amorphous WO3 with 4.1 OH per nm² (a model of tungsten's native oxide) versus amorphous SiO2 with 4.1 OH per nm², initial uptake of (ethylcyclopentadienyl)(pyrrolyl)ruthenium with no inhibitor, precursor at 10 Pa by transition-state theory on r²SCAN+rVV10 (no better than guessing on published processes) (remark: this method missed its lab check on sticking probabilities; first steps on ideal surfaces, not a film's selectivity; one patch of a glass that a learned potential made; the slab has a lower form; this approach missed its lab check on selectivity; uptake on SiO2 is rough) -> log10 of the uptake rate on oxidised W over that on SiO2 (250 °C) 5.8, log10 of the uptake rate on oxidised W over that on SiO2 (350 °C) 4.9